DFT results

In₄PAsSb₂ (P4̄m2), point defect Sn_Sb, 1 in 8 by PBEsol => substitution energy 0.63 eV
Ta₂NbMo₅ (I4/mmm), point defect Ti_Nb, 1 in 4 by HSE06 => density of states within about 0.4 eV of the Fermi level 0.511 states/eV per atom